hydrolytic Si–N scission by the acid H3O⁺(aq) in a Si(NHSiH3)2F-NHSiH3 cluster representing silicon nitride (3 additional explicit water molecules, 1 M etchant, associative mechanism) was studied in LC-ωPBE-D3(BJ)/SMD//B3LYP-D4 (remark: this method missed its lab check), where its G_rel of the 3rd intermediate (adduct, T = 25 °C, zero at isolated reactants) equals 32.0 kJ mol⁻¹ and its ΔG_IM4 relative to the sum of the isolated reactants (adduct, T = 25 °C) equals 6.2 kJ mol⁻¹.